Computed values

Q: What does r2SCAN meta-GGA give for Y10Ge3Se7 (space group C2/m, monoclinic)?
A: The calculated bandgap energy is 0.0 eV.

Q: What does HSE06 hybrid DFT give for ordered ZnTe0.5S0.5 (space group P-4m2, tetragonal)?
A: The calculated bandgap energy is 1.9 eV.
As measured, ZnTe0.5S0.5 (alloy) has a band gap of 2.36 eV.

Q: What does HSE06 hybrid DFT give for CsAgV2Cl8 (space group P-3, trigonal)?
A: The calculated bandgap energy is 3.3 eV.

Q: What does HSE06 hybrid DFT give for Y3ReO8 (space group P21/c, monoclinic)?
A: The calculated bandgap energy is 3.0 eV.

Q: What does r2SCAN+rVV10 give for C14H15NO7 (space group P21)?
A: The calculated bandgap energy is 2.9 eV.

Task: estimate the HSE06 hybrid DFT result for RbTlSnI4 (space group I4mm).
Answer: calculated bandgap energy 1.1 eV

Task: estimate the HSE06 hybrid DFT result for Cs2NdTmSe4 (space group P2/m) (remark: 4f levels left out).
Answer: calculated bandgap energy 2.5 eV

Q: What does HSE06 hybrid DFT give for Ca3(PO4)2 (space group R-3m)?
A: The calculated bandgap energy is 7.5 eV.

Task: estimate the r2SCAN meta-GGA result for Co3Si4 (space group C2/m, monoclinic).
Answer: calculated bandgap energy 0.0 eV

Q: What does r2SCAN+U give for Fe2GeO5 (space group Cmcm, orthorhombic)?
A: The calculated bandgap energy is 2.6 eV.

Q: What does HSE06 hybrid DFT give for K2AgPa2Se6 (space group C2/c, monoclinic)?
A: The calculated bandgap energy is 1.1 eV.

Q: What does HSE06 hybrid DFT give for Ba2Gd(CO3)2F3 (space group Pbcn)?
A: The calculated bandgap energy is 7.3 eV.

Task: estimate the HSE06 hybrid DFT result for ZrHSeCl (space group R3m, rhombohedral).
Answer: calculated bandgap energy 2.6 eV

Q: What does r2SCAN+rVV10 give for C14H8N4S6 (space group P-1)?
A: The calculated bandgap energy is 0.6 eV.

Task: estimate the HSE06 hybrid DFT result for C8H6CdCl2N4 (space group Cmcm, orthorhombic).
Answer: calculated bandgap energy 3.2 eV

Task: estimate the r2SCAN meta-GGA result for In3ZrS6 (space group P21/m, monoclinic).
Answer: calculated bandgap energy 0.0 eV

Q: What does r2SCAN+rVV10 give for C16H14CoN2O5 (space group P-1, triclinic)?
A: The calculated bandgap energy is 1.6 eV.

Task: estimate the HSE06 hybrid DFT result for Ca4Pu3RuN8 (space group R-3m, rhombohedral).
Answer: calculated bandgap energy 0.0 eV

Q: What does HSE06 hybrid DFT give for Er6CoBr10 (space group P-1) (remark: 4f levels left out)?
A: The calculated bandgap energy is 0.6 eV.

Q: What does HSE06 hybrid DFT give for Mo3Ga8 (space group C2/m, monoclinic)?
A: The calculated bandgap energy is 0.0 eV.

Task: estimate the HSE06 hybrid DFT result for Zr2N (space group P42/mnm, tetragonal).
Answer: calculated bandgap energy 0.0 eV

Q: What does HSE06 hybrid DFT give for LiBiCoF6 (space group P-31c, trigonal)?
A: The calculated bandgap energy is 5.0 eV.

Q: What does HSE06 hybrid DFT give for Cs2Rb2IrO4 (space group C2/m)?
A: The calculated bandgap energy is 2.4 eV.

Q: What does HSE06 hybrid DFT give for Tl2CuNiF6 (space group P4/mmm, tetragonal)?
A: The calculated bandgap energy is 2.2 eV.

Q: What does r2SCAN+rVV10 give for PdN2F3 (space group C2/m, monoclinic)?
A: The calculated bandgap energy is 0.6 eV.

Task: estimate the HSE06 hybrid DFT result for KCu2MoCl8 (space group P-1).
Answer: calculated bandgap energy 0.7 eV

Task: estimate the HSE06 hybrid DFT result for Rb2LiGaF6 (space group R-3m, rhombohedral).
Answer: calculated bandgap energy 8.9 eV

Task: estimate the r2SCAN meta-GGA result for TiCo2B4 (space group Immm, orthorhombic).
Answer: calculated bandgap energy 0.0 eV

Q: What does r2SCAN meta-GGA give for YAu4In (space group Cmmm, orthorhombic)?
A: The calculated bandgap energy is 0.0 eV.

Q: What does HSE06 hybrid DFT give for CsRbAgCl4 (space group Cmcm, orthorhombic)?
A: The calculated bandgap energy is 0.0 eV.

Task: estimate the HSE06 hybrid DFT result for IrV5Te12 (space group Cm).
Answer: calculated bandgap energy 0.0 eV

Task: estimate the HSE06 hybrid DFT result for LiTl2AsBr6 (space group R-3, rhombohedral).
Answer: calculated bandgap energy 3.2 eV